DFT results

r2SCANh run on rhombohedral barium lead sulfide (BaPbS2) (No. 166), Sb on the S site, site fraction 1/14 finished: calculated maximum bandgap in the neighbourhood of the Fermi energy = 1.400 eV, calculated electronic gap between occupied and empty levels = 0.690 eV, net spin magnetization integrated over the cell = 1 Bohr magnetons, largest single-site spin moment (m_max) = 0.243 Bohr magnetons
DFT-PBEsol run on cubic Co (No. 227), Ag substitutional (16-fold site), site fraction 1/24 finished: unit-cell parameter a = 6.445 angstrom, average bond length at the dopant site (16 nearest neighbors) = 2.762 angstrom, volume change per atom = 1.952 %
DFT-r2SCAN run on tetragonal Ag2Cu2Al intermetallic (No. 107), (1 1 0) surface, 8.4 Å thick film finished: DOS within ~0.2 eV of EF = 0.362 states/eV per atom
DFT-PBEsol run on Zr4Se4Te3S, two-dimensional crystal (remark: doubtful: the cell and its end members may not have kept one structure) finished: enthalpy of mixing from the two-dimensional end members ZrSeTe and ZrSeS of the same structure type = 3.416 meV per atom
DFT (LDA) run on rhombohedral Cd2I3Cl (No. 166), neutral Cl on the I site, 24-atom supercell, referenced to the pure elements finished: energy of formation = -0.42 eV
DFT-PBEsol run on Sb4SeS5 (P21/m), As substituting for Se, 1 in 4 finished: unit-cell parameter a = 10.84 angstrom, unit-cell parameter b = 3.846 angstrom, lattice parameter c = 11.51 angstrom, average bond length at the dopant site (3 nearest neighbors) = 2.697 angstrom, volume change per atom = -0.425 %
PBEsol+D3 run on (1 1 0)-oriented double perovskite Cs2NaInCl6 surface, 11.1 Å thick film finished: ionisation energy = 6.66 eV
DFT-HSE06 run on orthorhombic ScNbN2Br2 (No. 25) finished: calculated E_gap = 1.78 eV
DFT-PBEsol run on monoclinic SnGeSi10 (No. 8) (remark: doubtful: it includes the strain energy of another functional's geometry) finished: mixing energy relative to GeSi5 and SnSi5 in the Imm2 structure = 5.019 meV per atom
PET-OMat-S+D3(BJ) (machine-learned potential) run on (1 0 0)-oriented tetragonal Hg3SeTe2 surface (No. 119), 4.5 Å thick film finished: surface formation energy = 0.24 J/m²
DFT-PBEsol run on MgCd3Zn2O6 (P3m1), neutral O vacancy (site 5 of 6), 36-atom cell, from the pure elements finished: energy of formation = 1.82 eV
MACE-MPA-0 (machine-learned potential) run on rhombohedral hafnium carbide (Hf8C5) (No. 166) finished: Hill shear modulus = 96.22 GPa, Young's modulus E in the Hill approximation = 246.4 GPa, elastic constant C11 = 346.1 GPa, elastic constant C12 = 119.8 GPa, elastic constant C13 = 109.7 GPa, elastic constant C33 = 313.9 GPa
DFT-PBE run on RuCo2 (P-3m1), (0001) surface, 12.2 Å film (remark: not the ground state; doubtful: it includes the strain energy of another functional's geometry) finished: surface formation energy = 2.35 J/m²
DFT-PBEsol run on tantalum molybdenum nitride (TaMo3N4), slab cut parallel to the (10-10) plane, roughly 7 Å in thickness, outermost N sites occupied by P finished: average nearest-neighbor distance = 2.169 angstrom, thickness between the outermost atoms = 7.925 angstrom, dNN between a substituted site and the rest of the film = 2.463 angstrom
DFT-r2SCAN run on monoclinic Bi4Sb2STe8 (No. 12) finished: calculated E_gap = 0.44 eV
PET-OMat-S (machine-learned potential) run on cubic In4Sb3As (No. 215) finished: volume per atom = 34.8 Å3/atom
DFT-PBE run on monoclinic magnesium cadmium zinc oxide (MgCd2Zn3O6) (No. 8), neutral Cd on the Zn site (site 1 of 3), 36-atom supercell, referenced to the pure elements finished: energy of formation = 1.01 eV
HSEsol run on tetragonal potassium platinum nickel hydride (K4PtNiH4) (No. 123), (1 1 0) surface, 8.5 Å thick film finished: electron affinity = 1.94 eV
DFT-PBE run on rhombohedral indium gallium zinc oxide (InGaZnO4) (No. 160), (11-20) surface, 8.4 Å thick film finished: average nearest-neighbor distance = 1.971 angstrom, slab thickness between the outermost nuclei = 6.928 angstrom, min. internuclear distance = 1.870 angstrom
DFT-r2SCAN run on tetragonal Ag3AsSe4 (No. 121), Cd on the Ag site (site 1 of 2), site fraction 1/12 finished: unit-cell parameter a = 6.032 angstrom, lattice parameter c = 11.58 angstrom, average bond length at the dopant site (4 nearest neighbors) = 2.666 angstrom, volume change per atom = 0.898 %
DFT (LDA) run on (1 0 0)-oriented tetragonal CaFe2PAs surface (No. 107), 3.9 Å thick film (remark: doubtful: it includes the strain energy of another functional's geometry) finished: surface formation energy = 1.81 J/m²
SevenNet-0 (machine-learned potential) run on trigonal WMoAl10 intermetallic (No. 149), Cd on the Al site (site 2 of 5), site fraction 1/30 finished: substitution energy E_sub = 1.09 eV
r2SCAN+D3(BJ) run on monoclinic Sb4SSe3Te2 (No. 8), two-dimensional crystal, 2L finished: cleavage energy Ecl = 0.37 J/m²
DFT-PBEsol run on tetragonal hafnium zirconium nitride (HfZrN2) (No. 129), O on the N site (next to 5 Hf and 1 Zr), site fraction 1/16 finished: unit-cell parameter a = 3.201 angstrom, lattice parameter c = 9.053 angstrom, average bond length at the dopant site (6 nearest neighbors) = 2.343 angstrom, volume change per atom = 0.163 %
PBE+D3(BJ) run on trigonal NbWS2Se2 (No. 156), vanadium on the W site, site fraction 1/4 (remark: doubtful) finished: DOS within ~0.4 eV of EF = 0.512 states/eV per atom
DFT (LDA) run on monoclinic cadmium mercury telluride (Cd3HgTe4) (No. 8), (0 1 0) surface, 11.5 Å thick film finished: electron affinity = 4.15 eV
DFT-r2SCAN run on chalcopyrite CdSnAs2 finished: volume per atom = 28.4 Å3/atom
DFT-PBE run on monoclinic NbSeTe (No. 8), neutral Te vacancy (site 1 of 3), 27-atom supercell, referenced to the pure elements (remark: doubtful: it includes the strain energy of another functional's geometry) finished: energy of formation = 1.56 eV
vdW-DF-cx run on trigonal Pt6Ge2Si (No. 157), neutral Si on the Pt site (11-fold site), 27-atom supercell, referenced to the pure elements (remark: doubtful: it includes the strain energy of another functional's geometry) finished: energy of formation = 1.15 eV
PET-MAD-S 1.6 (machine-learned potential) run on tetragonal strontium hafnium zirconium oxide (Sr2HfZrO6) (No. 123) finished: elastic constant C44 = 79.47 GPa, frequency of the highest optical mode at Γ in the computed cell = 841.8 cm⁻¹
PET-MAD-S 1.6 (machine-learned potential) run on monoclinic scandium aluminum gallium nitride (Sc2AlGaN4) (No. 8) finished: compression modulus = 209 GPa
DFT-PBEsol run on orthorhombic indium gallium antimonide (In4GaSb5) (No. 44), (1 0 0) surface, 9.1 Å thick film finished: electron affinity = 3.90 eV